## Sc3AlN4 [R-3m], (11-20) surface, 6.3 Å film
PBE results
mean distance to the nearest neighbour: 2.005 Å
distance between the film's outermost nuclei: 4.631 Å
shortest distance between two atoms: 1.889 Å

## tetragonal NbO2 (niobium(IV) oxide) [I4_1/a], neutral Nb monovacancy (V(Nb)), 24-atom cell, Nb-rich
PBEsol results
defect formation energy: 2.95 eV